Simulation summary

Compound  Case  Method  Remark  Result
bare Ru(0001)  Al atom (bonded to C and 2 Cl, and to 3 Ru of the surface) of intact adsorbed AlMeCl2, coverage 0.99 per nm²  PBEsol ΔSCF on r2SCAN+rVV10 geometries  its lab check passed, but had no case like this; its calibration, in a metal, may not carry over; at best metastable, as a reacted form is lower  Al 2p3/2 binding energy (referenced to the Fermi level, calibrated to one measured line) 73.00 eV
CH3CHCH2(ads) on Ni2Al3(10-11) with Al termination  -  detailed balance with unit sticking on optB88-vdW//rev-vdW-DF2  the same calculation in rev-vdW-DF2 missed its lab check on binding energies  log10 of the rate constant for desorption in s⁻¹ at 200 °C 0.5; log10 of the rate constant for desorption in s⁻¹ at 300 °C 3.4; log10 of the rate constant for desorption in s⁻¹ at 400 °C 5.4
dissociation of aqueous [Ca(SO4)(H2O)7] into [Ca(SO4)(OH)(H2O)5]⁻, H⁺ and H2O  ligand, in any protonation state: sulfate  r2SCAN-D4/SMD//B3LYP-D4 with 12 explicit outer waters  the same calculation in ωB97M-V/SMD missed its lab check; the method's mean absolute error on like measurements is 2.6 log units  ionisation constant pKa at 25 °C 11.4
In-Ga-Zn oxide (amorphous, 1:1:2 metal atomic ratio)  in the absence of defects  LAK ΔSCF on r2SCAN geometries  such values missed their lab check; a learned potential made the glass  Δ⟨EB(O 1s) − EB(Ga 2p)⟩ relative to crystalline β-Ga2O3, mean of 8 quenched samples -0.25 eV; ΔΔE_B(O 1s − Ga 2p), site mean, relative to crystalline β-Ga2O3, minimum of 8 quenched samples -0.34 eV; Δ⟨BE(O 1s) − BE(Ga 2p)⟩ vs crystalline β-Ga2O3, max over 8 quenched samples -0.08 eV; 1-sigma scatter of the change in the average XPS binding energy difference O 1s − Ga 2p (8 quenched samples) 0.09 eV; shift of the mean BE(O 1s) − BE(In 3d) versus crystalline In2O3, averaged over 8 quenched samples 0.13 eV; lowest shift among 8 quenched samples in the mean O 1s minus In 3d binding-energy difference, referenced to crystalline In2O3 0.06 eV
β-Si3N4(0001) covered with NH2 (6.0 nm⁻²) and NH (6.0 nm⁻²)  band of the antisymmetric N-H stretch of weakly hydrogen-bonded NH2 bonded to Si (5 modes per cell) at the reacting site after the step N-H* + MoF6 → N-MoF5* + HF, cell area 1.5 nm²  rev-vdW-DF2  such values missed their lab check in r2SCAN+rVV10; other bonds also changed, which the equation doesn't show; the product may have lower forms  ω_harm (intensity-weighted mean) 3502 cm⁻¹
Ta(NH2)2F3···NH3 precursor complex on the gas-phase protolysis pathway to Ta(NH2)3F2 + HF  spin-zero state  PW6B95-D3(BJ)//ωB97X-D3(BJ)  not checked against measurements  relative enthalpy ΔH at 298 K (isolated reactants taken as zero) -82.3 kJ/mol
aqueous reaction of the OH⁻ ion with SnF3-NHSn(OH)3 (a model cluster for the oxidised surface of tin nitride) that breaks the Sn–N bond  explicit solvation by 3 extra waters, 1 molar etchant, hydrolytic mechanism  ωB97M-V/SMD//B3LYP-D4  this method missed its lab check; includes the metal's uptake of water; the metal may hold too few waters; forms with a further bridge, which can be much lower, were left out  electronic energy of the pre-reaction complex with respect to the separated reactants -349.0 kJ/mol; ΔEel(separated reactants → product complex) -339.9 kJ/mol
La on Si's site with added H near the interface of nitrided SiO2 on the polar faces of 4H-SiC  nitrided SiO2/4H-SiC interface 1 (Si face, (0001)), 2.9 Å into the 4H-SiC  TASK  one site in one model; one charge is only metastable; a broken-symmetry spin state; not checked against measurements  (+2/+1) charge transition level above the VBM of 4H-SiC -0.34 eV
amorphous GaZnO_x (Ga/Zn = 1/5)  Zn atom (neighbours O at 1.82, 1.87 and 2.02 Å; nearest metal Ga at 2.86 Å; 2.08 Å from the defect) at an O vacancy with one H 2.4 Å away (charge 0; as H on metal; the missing O was bonded to 1 Ga and 3 Zn; the metals nearest to the vacant site are Ga at 1.7 Å, Zn at 2.1 Å, Zn at 2.1 Å, Zn at 2.5 Å and Ga at 3.2 Å)  r2SCAN meta-GGA  not checked against measurements; a learned potential made the glass; the isotropic part lacks core polarization; this form is never the stable one in HSE06  isotropic value of the ⁶⁷Zn hyperfine A tensor -9.1 MHz; ⁶⁷Zn hyperfine tensor eigenvalue closest to zero -3.2 MHz; ⁶⁷Zn HFC tensor principal value of intermediate magnitude -10.0 MHz; ⁶⁷Zn hyperfine coupling Azz (largest-magnitude principal value) -14.0 MHz
AlN  Li_Al–H_i center, charge -1, C3v symmetry, local vibrational mode: the highest of 2, mainly a stretch of N-H  r2SCAN meta-GGA  -  wave number within the harmonic approximation 3578 cm⁻¹; harmonic frequency with the defect's H replaced by D 2602 cm⁻¹; harmonic vibrational frequency with one ¹⁴N atom 1.01 Å from the defect's H replaced by ¹⁵N 3571 cm⁻¹
shorted metal-ferroelectric-metal structure of Pca2_1 HfO2(001) with Mo(110) as top and bottom electrodes  8 cation planes thick, bcc Mo strained to fit the film, abrupt single-domain model, polarization counted from cubic fluorite, with 1/2 H added for each outermost cation at its top interface, polarized away from the top interface  r2SCAN+rVV10  not checked against measurements  ΔΦBn (top interface, vs. stoichiometric interface) -0.12 eV
a bilayer of GaSe-type GaInS2 (S-Ga-In-S from the bottom) on GaSe-type GaInS2 (S-In-Ga-S from the bottom) sliding from AbbA BccB to AbbA CaaC stacking  sites lettered from the bottom, anions in capitals  DFT-LDA  not checked against measurements  lattice constant (fixed at the monolayer value) 3.660 Å; change in the vacuum-to-vacuum electric potential difference, top minus bottom 27.1 mV; 2D ferroelectric polarization (half the magnitude of the out-of-plane dipole change per area on switching) 0.120 pC/m; energy barrier for interlayer sliding 18.12 meV per unit cell; activation energy per unit area for layer sliding 1.561 meV Å⁻²; maximum shear stress along the interlayer sliding path 380 MPa
hydroxylated monoclinic HfO2(-111), with 2.3 terminal OH and 2.3 bridging OH per nm²  reaction O-AlMe2* + H2O → O-AlMe(OH)* + CH4 (co-reactant's ligand exchange; following O-H* + AlMe3 → O-AlMe2* + CH4; the grafted Al is bonded to one O and one OH of the surface), 1.31 nm² cell  r2SCAN+rVV10  -  d_Al–O (newly formed bond, final state) 1.81 Å
amorphous InZnO_x (In/Zn = 1/2)  Zn atom (bonded to 4 O; 3.64 Å from the defect) at interstitial H (charge -1; as a hydroxyl; nearest metals Zn at 2.2 Å, Zn at 2.2 Å, Zn at 2.6 Å, In at 2.7 Å and In at 2.9 Å)  HSE06 on r2SCAN geometries  such values missed their lab check; a learned potential made the glass; it may ionize in a larger cell; metals trap two of the electrons, and in HSE06 such forms are almost never as stable as charge +1  ⁶⁷Zn C_Q 16.2 MHz
amorphous In-Zn oxide (In:Zn = 2:1)  O atom (bonded to 3 In; to 3 In and 1 Zn without the defect; 1.52 Å from the defect) at interstitial H (charge +1; as a hydroxyl; nearest metals In at 2.6 Å, In at 2.7 Å, In at 2.7 Å, Zn at 2.8 Å and In at 2.9 Å)  HSE06 on r2SCAN geometries  such values missed their lab check; a learned potential made the glass; includes a lasting rearrangement of the glass  ¹⁷O C_Q 3.05 MHz
tungsten atom replacing tellurium in a free-standing 2H-MoTe2 monolayer  -  r2SCAN+rVV10 with spin–orbit coupling  such values missed their lab check  E(0/1-) - E_VBM 0.77 eV; E_CBM - E(0/1-) 0.27 eV; (0/-1) transition level referenced to vacuum -4.17 eV; E(1-/2-) - E_VBM 1.55 eV; E_CBM - E(1-/2-) -0.51 eV; (-1/-2) transition level referenced to vacuum -3.40 eV